DFT results

Q: What does LDA on r²SCAN+rVV10 geometries give for a freestanding ZrO2 membrane with (111) faces and 5 cation layers, derived from the polar oIII polymorph (Pca2_1) (c as the polar axis, biaxial strain of -1.5%, no adsorbates) (remark: not checked against measurements; it may have no barrier to the lower form; only metastable)?
A: The vacuum level step across the film (positive-polarization side minus negative-polarization side) is -1.81 eV.

Task: estimate the r²SCAN+rVV10 result for a freestanding Hf0.5Zr0.5O2 membrane with (111) faces and 5 cation layers, derived from the polar oIII polymorph (Pca2_1) (polar axis c, Hf and Zr in alternate planes, with 1 × (O replaced by N on the positive face and H⁺ added on the negative face) per 45 Å² cell) (remark: not checked against measurements; sensitive to the arrangement of H).
Answer: vacuum level step across the film (positive-polarization side minus negative-polarization side) 0.50 eV and Δ(E_vac − E_VBM) relative to the bare film (bulk VBM, mean of the two faces) -0.66 eV